First-principles data

1. AlIn2Si3C3N3 in P31m: HSE computed band gap 3.4 eV
2. Ag4TeSe5 in I4/m, (110) face, 6.2 Å film: HSE computed band gap 0.0 eV
3. Mo2IrNiGe2 in P-4m2, (001) face, 12.6 Å film: HSEsol computed band gap 0.0 eV
4. Ti4C2SnPb in P2/m: LDA computed band gap 0.0 eV